Simulation summary

According to DFT (PBEsol), Ni randomly substituted for Si in NiSi2 (No. 225) (2.9 per 100 lattice sites, or 4% of the Si sites) has a shortest Ni–Ni distance of 2.44 Å, a shortest Ni–Si distance of 2.21 Å and a shortest Si–Si distance of 2.59 Å.